Calculated properties

| formula | space group | case | functional | remark | result |
|---|---|---|---|---|---|
| shorted capacitor of tetragonal (P4mm) PbTiO3 (001) between Ru(0001) electrodes | - | 11 cation planes thick, ending in TiO2, hcp Ru strained to fit the film, abrupt single-domain model, at the interface that the polarization points toward | r²SCAN+rVV10 | not checked against measurements | interfacial separation (outermost film cations to first electrode plane) 2.20 Å; corrugation of the electrode plane nearest the film 0.28 Å; net Bader charge on the half of the electrode adjacent to the interface -0.38 e/nm²; mean Bader charge on the outermost oxygen atoms of the film -1.22 e; largest outward offset of the film's O from its terminal cation layer -0.07 Å |
| diffusion of the pair of substitutional Ge and a vacancy on Si sites along the (114)[1-10] symmetric tilt grain boundary in C11b WSi2 | - | - | RPBE | not checked against measurements; may be too low, as the bulk's cell is small | segregation energy referenced to the identical defect in bulk WSi2 (negative values favor segregation) -2.29 eV |
| SnCl3(OSiH3) → SnCl3 + SiH3O (gas phase) | - | - | CCSD(T)//ωB97X-D3(BJ) | not checked against measurements | 0 K bond dissociation energy 3.98 eV |
| Zn2SnO4 (P4122) with a 3.12% Si fraction on the Zn sublattice (7.7×10²⁰ cm⁻³) | - | periodic array of neutral dopants, site beside 4 O, at the undoped r2SCAN lattice, site symmetry 2 | DFT (r2SCAN) | the same calculation in HSE06 missed its lab check; another form is close in energy, and other methods may prefer it | relative shift in the optical (conductivity) effective mass caused by the spin–orbit interaction (undoped host, rigid-band model, matched electron concentration) 0.0 % |
| AlSc | Pm-3m, cubic | Ir diffusion by exchange with a vacancy, on Al's site, paired with a vacancy of Al, rich limits set by the pure elements or spontaneous vacancies, ignoring other compounds | PBEsol on r²SCAN geometries | the same calculation in r2SCAN missed its lab check; the whole cell distorts, so it may depend on the cell's size; an upper bound; diffusion in real samples may be far faster | activation energy of diffusion with equilibrium vacancies, Sc-rich 3.02 eV; activation energy of diffusion with equilibrium vacancies, Al-rich 3.96 eV |
| As-vacancy defect near the interface between HfO2 and GaAs(110) | - | 5.0 Å into the GaAs from interface 1, the upper (110) face of GaAs against HfO2, at a site bonded to 4 Ga, Fermi level at the VBM of GaAs, against grey As | DFT (r2SCAN) | one site in one model; not checked against measurements | ΔEf, charge state +3 3.66 eV; ΔEf, charge state +2 3.52 eV; ΔEf, charge state +1 3.04 eV; ΔEf, charge state 0 3.58 eV; ΔEf, charge state -1 4.10 eV |
| splitting of surface-bound MoBr4 into adsorbed MoBr3 and one bromine adatom on the silicon-terminated (110) face of Mo3Si precovered with 7.4 chlorine atoms per square nanometer | - | 1.35 nm² cell | optB88-vdW//rev-vdW-DF2 | the same calculation in rev-vdW-DF2 missed its lab check on clean surfaces' barriers; the layer rearranges into a higher form than its reference, and a lower one may exist | forward barrier Ea,fwd, referenced to the adsorbed reactant 0.36 eV |
| S on Si's site with added H near the interface of pseudomorphic Si0.75Ge0.25 on Si(001) | - | 3.4 Å into the Si from interface 1 | DFT (r2SCAN) | one site in one model; not checked against measurements | binding energy (positive if bound) relative to interstitial H 6.8 Å into the Si (Fermi level at the VBM of Si0.75Ge0.25) 1.50 eV; binding energy (positive if bound) relative to interstitial H 6.8 Å into the Si (Fermi level at mid-gap of Si0.75Ge0.25) 1.78 eV; binding energy (positive if bound) relative to interstitial H 6.8 Å into the Si (Fermi level at the CBM of Si0.75Ge0.25) 1.42 eV |
| amorphous Ga-Zn oxide (Ga:Zn = 2:1) | - | O atom (bonded to 2 Ga and 1 Zn; 2.99 Å from the defect) at interstitial H (charge -1; as H on metal; nearest metals Ga at 1.6 Å, Zn at 2.5 Å, Zn at 3.0 Å, Zn at 3.1 Å and Zn at 3.2 Å) | DFT (r2SCAN) | not checked against measurements; a learned potential made the glass; usually not the lowest form at this charge; without the cell's charged background, about 0.2 eV higher per unit of positive charge; with the core hole its sign may differ | ΔEB(O 1s, initial state) with respect to the pristine-film O average 0.38 eV; O 1s BE shift (initial state only, same atom, defective minus pristine) 0.26 eV |
| amorphous In-Ga-Zn oxide (In:Ga:Zn = 2:1:1) | - | O atom (bonded to 1 In and 2 Zn; 3.15 Å from the defect) at an O vacancy holding one H (charge -1; as H on metal; the missing O was bonded to 1 Ga and 2 Zn; nearest metals Zn at 1.6 Å, Ga at 1.6 Å, Zn at 2.6 Å, Zn at 2.7 Å and Zn at 3.4 Å) | LAK on r²SCAN geometries | such values missed their lab check; a learned potential made the glass; it may ionize in a larger cell; metals trap two of the electrons, and in HSE06 such forms are almost never as stable as charge +1 | ¹⁷O QCC (C_Q) 3.69 MHz |
| Nb4N3 | I4/mmm | Os migration by the vacancy mechanism, on Nb's site, paired with a vacancy of Nb, rich limits set by the pure elements or spontaneous vacancies, ignoring other compounds | optB86b-vdW on r²SCAN geometries | the same calculation in r2SCAN missed its lab check; diffusion in real samples may be far faster | activation energy of diffusion with equilibrium vacancies, Nb-rich 5.02 eV; activation energy of diffusion with equilibrium vacancies, N-rich 3.01 eV |
| α-cristobalite SiO2(101) with 4.9 single silanols per nm² | - | band of the O-H stretch of weakly hydrogen-bonded OH bonded to Si (the higher in wavenumber of 2 such; one mode per cell) at the reacting site after the step Hf-O-H* + AlMe3 → Hf-O-AlMe2* + CH4 (earlier: HfCl4 binds at O-H and loses Cl as HCl, then H2O replaces the grafted group's Cl with OH, releasing HCl (three times)), 1.6 nm² cell | DFT-PBEsol | such values missed their lab check in r2SCAN+rVV10; the product may have lower forms | harm. freq. 3655 cm-1 |
| reaction Si3H8(a) + Cl(a) → SiH3SiH2SiH2(a) + HCl(a) on Si-terminated (112) tetragonal MoSi2 precovered to 8.1 Cl per nm² | - | 1.24 nm² cell | optB88-vdW//rev-vdW-DF2 | the same calculation in rev-vdW-DF2 missed its lab check on clean surfaces' barriers; the layer has a lower arrangement that the search missed; the barrier may be too high, as the path starts above the reactants' lowest state; the surface itself rearranges; the layer rearranges into a higher form than its reference, and a lower one may exist; may include a further rebuilding of the surface | transition-state destabilisation relative to the clean surface, both energies referenced to the gas (positive = less stable) 1.99 eV |
| gaseous Ga(OEt)2 | - | name: diethoxogallium | G0W0@ωB97X-D3(BJ)//ωB97X-D3(BJ) | not checked against measurements | binding energy of occupied level 1, counted from the highest, with levels of like energy grouped 8.3 eV; binding energy of occupied level 2, counted from the highest, with levels of like energy grouped 10.1 eV; binding energy of occupied level 3, counted from the highest, with levels of like energy grouped 10.3 eV; binding energy of occupied level 4, counted from the highest, with levels of like energy grouped 10.6 eV; binding energy of occupied level 5, counted from the highest, with levels of like energy grouped 10.9 eV; binding energy of occupied level 6, counted from the highest, with levels of like energy grouped 11.1 eV |
| F migration along the Σ9 (114)[1-10] symmetric tilt GB of bcc Mo | - | - | RPBE | the same calculation in r2SCAN missed its lab check | migration activation energy Em of the F interstitial along [1-10] 0.76 eV; migration activation energy Em of the F interstitial along [22-1] 2.85 eV |
| a-In-Zn-O (cation ratio In:Zn = 2:1) | - | O atom (neighbours Zn at 2.06 Å (which has 4 O), In at 2.12 Å (5 O), In at 2.16 Å (5 O), In at 2.52 Å (6 O); 1.9 Å from the defect) at an O vacancy (charge +2; the missing O was bonded to 3 In; nearest metals In at 1.9 Å, In at 2.2 Å, In at 2.5 Å, In at 3.0 Å and In at 3.2 Å), 1 eV broadening, energy scale calibrated to ZnO's measured peak | LAK with a full core hole on r²SCAN geometries | not checked against measurements; a learned potential made the glass | peak absorption cross section at the oxygen K edge (1st peak out of 4) 0.82 Mb; X-ray absorption cross-section σ at the 2nd of 4 O K-edge peaks 0.85 Mb; O K-edge absorption cross section at the 3rd of 4 peaks 0.41 Mb; absolute height of the 4th of 4 oxygen K-edge XAS peaks 0.42 Mb |
| amorphous In-Zn oxide (In:Zn = 1:1) | - | Zn atom (neighbours O at 1.91, 1.94, 2.16 and 2.26 Å; nearest metal Zn at 2.87 Å; 1.75 Å from the defect) at an O vacancy (charge +2; the missing O was bonded to 3 In and 1 Zn; nearest metals Zn at 1.8 Å, In at 2.5 Å, In at 2.7 Å, In at 2.7 Å and Zn at 3.0 Å) | LAK on r²SCAN geometries | such values missed their lab check; a learned potential made the glass; includes a lasting rearrangement of the glass | C_Q(⁶⁷Zn) 44.8 MHz; EFG asymmetry parameter η 0.76 |
| a-Ga-Zn-O (cation ratio Ga:Zn = 5:1) | - | O atom (bonded to 3 Ga; 2.87 Å from the defect) at interstitial H (charge +1; as a hydroxyl; nearest metals Ga at 2.5 Å, Ga at 2.6 Å, Ga at 3.1 Å, Ga at 3.4 Å and Ga at 3.5 Å) | LAK on r²SCAN geometries | such values missed their lab check; a learned potential made the glass | ¹⁷O QCC (C_Q) 5.12 MHz |
| monoclinic HfO2 | P21/c | Ba on Hf's site next to Ti on Hf's site, charge -1, spin 1/2, about C1 symmetry, nucleus: Hf with 7 O at 2.01 to 2.32 Å, 2.11 Å from the atom with the most spin | hybrid DFT (HSE06) | this charge is never the stable one | Voronoi spin population of the atom -0.003 electrons; integrated d spin density inside the atomic PAW sphere -0.003 electrons |
| adsorbed Ti monomer on compressively strained Au(111) (1.5%, biaxial) | - | - | transition-state theory on r²SCAN+rVV10 | not checked against measurements; the adatom is metastable, as it's lower once it enters or rearranges the surface; only a scale, as the barrier is under 3 kT | jump rate per path along the easiest diffusion direction at 25 °C 1.1e+12 s⁻¹; jump rate per path along the easiest diffusion direction at 100 °C 1.3e+12 s⁻¹; jump rate per path along the easiest diffusion direction at 250 °C 1.6e+12 s⁻¹; jump rate per path along the easiest diffusion direction at 400 °C 1.8e+12 s⁻¹ |
| TS2 for the aqueous HO2⁻ oxidation of the Ge-Si bond in the GeH2F-SiH3 cluster model of SiGe | - | 3 further explicit waters, etchant at 1 mol/L, multistep oxidation; at this point: Si-O forms and Ge-O breaks | B3LYP-D4/C-PCM | the vibrations don't confirm a saddle | germanium–silicon separation along the bond to the leaving group 2.393 Å; magnitude of the imaginary wavenumber 19 cm-1 |
| AlOs | Pm-3m, cubic | Rh diffusion by exchange with a vacancy, on Al's site, paired with a vacancy of Al | DFT (r2SCAN) | - | Bader atomic charge of rhodium in the transition-state configuration -1.29 e; transition-state rhodium magnetic moment 0 Bohr magnetons; transition-state relaxation volume 5.0 Å3; minimum Rh-Al distance at the transition state 2.56 Å; minimum Rh-Os distance at the transition state 2.62 Å |
| NH2NH* dissociation to NHNH* + H* at the (100) surface of iridium | - | - | RPBE//rev-vdW-DF2 | not checked against measurements | reaction energy with each species adsorbed separately -0.74 eV |
| interstitial H near the Si(111)/SiO2 interface | - | 5.2 Å into the amorphous SiO2 from interface 1, bonded to 1 H at charge +1, bonded to 1 H at charge -1 | hybrid DFT (HSE06) | one site in one model; its rebonding leaves an atom further out short of a bond; the defect moves or rebonds away from this site | total spin magnetization in charge state -1 0.00 Bohr magnetons; H–H bond length, the shortest bond of the H atom, in charge state -1 0.743 Å; intrinsic atomic orbital (IAO) partial charge of H in charge state -1 0.00 e |
| a-In-Ga-O (cation ratio In:Ga = 1:1) | - | O atom (bonded to 1 In and 2 Ga; 2.47 Å from the defect) at an O vacancy (charge +2; the missing O was bonded to 1 In and 3 Ga; nearest metals Ga at 2.2 Å, Ga at 2.3 Å, Ga at 2.3 Å, In at 2.7 Å and Ga at 3.0 Å) | HSE06 on r²SCAN geometries | such values missed their lab check; a learned potential made the glass | ¹⁷O QCC (C_Q) 4.44 MHz |
| ordered Ga0.75Al0.25P | P-43m, cubic | vanadium incorporated on the Ga sublattice, an ordered alloy | hybrid DFT (HSE06) | this method missed its lab check on levels | E_ZPL (hole capture, initial charge -1) 1.68 eV; relaxation energy E_rel (hole capture, initial charge -1) 0.19 eV; mean energy of the phonons coupled to hole capture by a centre of charge -1 34 meV; Huang–Rhys factor (lower bound) for hole capture in the -1 charge state 5.5; classical hole capture barrier (q = -1) 2.97 eV; peak emission energy Eem for hole capture at charge -1 (if radiative) 1.50 eV |
| RhAl (rhodium aluminide) | Pm-3m, cubic | Al vacancy migration, self-diffusion | RPBE on r²SCAN geometries | not checked against measurements; activation energies built on it missed their lab check | migration barrier in all three dimensions 1.92 eV |
| Ga-V co-doped m-ZrO2 (P21/c), 3.12 cat% Ga and 3.12 cat% V | - | stress-free, one quasi-random Zr30GaVO64 cell | r²SCAN+rVV10 | - | effective coordination number of Ga 5.6; mean Ga bond length 2.012 Å; effective coordination number of Zr 6.6; mean Zr bond length 2.135 Å; effective coordination number of V 4.3; mean V bond length 1.818 Å |
| CH2C(CH2)NH2 on the Al/Cu-terminated η2-CuAl(001) surface, with a the longest and b the shortest cell axis | - | - | rev-vdW-DF2 | this method missed its lab check | formation energy relative to CH4(g), NH3(g) and H2(g) 1.75 eV |
| Si vacancy with added 2 H near the interface of nitrided SiO2 on 4H-SiC(11-20) | - | 2.2 Å into the 4H-SiC from interface 1 | DFT (r2SCAN) | one site in one model; a metastable level in HSE06; the passivant doesn't stay bonded at the defect; the defect moves or rebonds away from this site; includes a wider rearrangement of the stack; its rebonding leaves an atom further out short of a bond; its depth differs with its charge; the same calculation in HSE06 missed its lab check | thermodynamic transition level ε(+4/+3) relative to the 4H-SiC valence band maximum 0.19 eV |
| GaAs (gallium arsenide) | - | vacancy–Zn complex (Vac(As)–Zn(Ga)), charge -1, spin 1/2, about Cs symmetry, nucleus: As with 4 Ga at 2.44 to 2.49 Å, 2.49 Å from the atom with the most spin, mean of 2 alike | hybrid DFT (HSE06) | this charge is never the stable one; the isotropic part lacks core polarization; in a test radical the isotropic part was over 25% off the all-electron value | Fermi contact hyperfine constant of ⁷⁵As 127 MHz; ⁷⁵As dipolar hyperfine coupling A_dip (A∥ = A_iso + 2A_dip) 17.2 MHz |
| ZrC | Fm-3m | Cd migration by the vacancy mechanism, on Zr's site, paired with a vacancy of Zr | optB86b-vdW on r²SCAN geometries | the same calculation in r2SCAN missed its lab check; an upper bound; a lower path may be missing | extrinsic diffusion activation energy (fixed vacancy concentration) 1.85 eV |